Simulation summary

crystal & space group & theory & remark & result \\
\hline
TiPt$_{3}$S$_{4}$Se$_{4}$ & #10 & rVV10 & - & volume 20.9 Å³ per atom \\
MgCoO2 & R3m & DFT-PBE & not the ground state & net magnetic moment 0.73 μB per atom \\
Zn6SeSTe4 & C222 & PBE+D3(BJ) & - & hole mass (harmonic mean over directions) 0.216 m_e \\
PbSi$_{5}$C$_{6}$ & #156 & DFT-PBE & - & theoretical smallest direct gap 0.985 eV \\